First-principles data

When Cmcm Ta3N5(001) on P-3m1 Tm2O2S(0001) is calculated with r2SCAN+rVV10 with HSE06 band edges (remark: 4f levels left out), the barrier height for holes going from Ta3N5 to Tm2O2S is 0.10 eV and the barrier height for electrons going from Tm2O2S to Ta3N5 is -1.80 eV.
We ran r2SCAN with HSE06 band edges on Hf2Pd on a β-Ga2O3(100) substrate (remark: this method failed its lab check) and found that its barrier height ΦBn is 0.13 eV and its barrier height ΦBp is 4.06 eV.
We ran r2SCAN with HSE06 band edges on lutetium monosilicide on a 3C-SiC(110) substrate (remark: this method failed its lab check) and found that its barrier height ΦBn is 0.79 eV and its barrier height ΦBp is 1.43 eV.
When a bilayer with antimonene on top of tin disulfide is calculated with r2SCAN+rVV10 (remark: unreliable, as it has next to no gap), the interlayer binding energy is 11.54 meV/Å², the interlayer distance is 3.61 Å and the interfacial dipole is -0.052 eV.
We ran r²SCAN on LuRu in contact with zirconia (remark: a learned potential made the glass; this method failed a lab check: effective work function on HfO₂) and found that its effective workfunction Φ_eff is 3.628 eV.
When crystalline niobium trialuminide in contact with hafnium silicate, with 2 interfacial O atoms per nm² is calculated with r²SCAN (remark: a learned potential made the glass; this method failed its lab check), the effective workfunction Φ_eff is 3.986 eV.
When Pmmn Ag3Sn(001) on a P4/nmm barium hydride chloride (001) substrate is calculated with r2SCAN+rVV10 with HSE06 band edges (remark: this method failed a lab check: a barrier's change between two metals on one substrate), the barrier height ΦBn is 2.28 eV and the barrier height ΦBp is 2.16 eV.
When the I-42d zinc tin arsenide (101)/I-42d cadmium tin phosphide (101) heterojunction, fit 3 is calculated with r2SCAN+rVV10 with dielectric-dependent hybrid r2SCAN band edges (remark: not checked against measurements), the barrier height for holes going from ZnSnAs2 to CdSnP2 is 0.45 eV and the barrier height for electrons going from CdSnP2 to ZnSnAs2 is -0.21 eV.